First-principles data

stannite Cu2ZnGeS4 (space group I-42m) by a photodiode's simulation (drift-diffusion, with HSE06's gap and carriers and r²SCAN's spectrum) → bandwidth-efficiency product 0.00 GHz, QE at 980 nm 0.00 %
Bi2S3 (space group Pnma) by a photodiode's simulation (drift-diffusion, with HSE06's gap and carriers and r²SCAN's spectrum) → bandwidth-efficiency product 0.00 GHz, QE at 980 nm 0.00 %
orthorhombic barium disilicate (space group Pnma, orthorhombic) by a photodiode's simulation (drift-diffusion, with HSE06's gap and AMSET on r²SCAN's bands) → bandwidth-efficiency product 0.00 GHz, QE at 193 nm 0.00 %
monoclinic Mg₃Al₁₄O₂₄ (space group Cm, monoclinic) by a photodiode's simulation (drift-diffusion, with HSE06's gap and AMSET on r²SCAN's bands) → bandwidth-efficiency product 0.00 GHz, QE at 193 nm 0.00 %
tetragonal strontium hydride bromide (space group P4/nmm, tetragonal) by a photodiode's simulation (drift-diffusion, with HSE06's gap and AMSET on r²SCAN's bands) → bandwidth-efficiency product 0.00 GHz, QE at 355 nm 0.00 %
hexagonal Al₃BC₃ (space group P6₃/mmc, hexagonal) by a photodiode's simulation (drift-diffusion, with HSE06's gap and AMSET on r²SCAN's bands) → bandwidth-efficiency product 0.00 GHz, QE at 670 nm 0.00 %
BaGeTeO6 (space group P-6c2) by a photodiode's simulation (drift-diffusion, with HSE06's gap and AMSET on r²SCAN's bands) → bandwidth-efficiency product 0.00 GHz, QE at 355 nm 0.00 %
tetragonal silver tetrabromoaluminate (space group P-42c, tetragonal) by a photodiode's simulation (drift-diffusion, with HSE06's gap and AMSET on r²SCAN's bands) → bandwidth-efficiency product 0.00 GHz, QE at 355 nm 0.00 %
orthorhombic MgGaON (space group Pca2₁, orthorhombic) by a photodiode's simulation (drift-diffusion, with HSE06's gap and AMSET on r²SCAN's bands) → bandwidth-efficiency product 0.00 GHz, QE at 405 nm 0.00 %
olivine magnesium orthosilicate by a photodiode's simulation (drift-diffusion, with HSE06's gap and AMSET on r²SCAN's bands) → bandwidth-efficiency product 0.00 GHz, QE at 193 nm 0.00 %
orthorhombic Cs₂Cu₂ZrSe₄ (space group C222, orthorhombic) by a photodiode's simulation (drift-diffusion, with HSE06's gap and carriers and r²SCAN+rVV10's spectrum) → bandwidth-efficiency product 0.00 GHz
rhombohedral dysprosium oxyfluoride (space group R-3m, rhombohedral) by a photodiode's simulation (drift-diffusion, with HSE06's gap and AMSET on r²SCAN's bands) → bandwidth-efficiency product 0.00 GHz, QE at 213 nm 0.00 %
orthorhombic strontium hydroxide (space group Pnma, orthorhombic) by a photodiode's simulation (drift-diffusion, with HSE06's gap and AMSET on r²SCAN's bands) → bandwidth-efficiency product 0.00 GHz, QE at 670 nm 0.00 %
monoclinic Na₂Mg₂(SO₄)₃ (space group C2/c, monoclinic) by a photodiode's simulation (drift-diffusion, with HSE06's gap and AMSET on r²SCAN's bands) → bandwidth-efficiency product 0.00 GHz, QE at 193 nm 0.00 %
Zn2AlO2N (space group Cmc21) by a photodiode's simulation (drift-diffusion, with HSE06's gap and AMSET on r²SCAN's bands) → bandwidth-efficiency product 0.00 GHz, QE at 405 nm 0.00 %
monoclinic La₂GaN₃ (space group C2/c, monoclinic) by a photodiode's simulation (drift-diffusion, with HSE06's gap and carriers and r²SCAN's spectrum) → bandwidth-efficiency product 0.00 GHz